{"formula": "Fe6GaSn", "sg": "P4/mmm, #123", "case": "under 5 GPa", "xc": "PBEsol", "magnetic moment [μ_B/atom]": 1.67}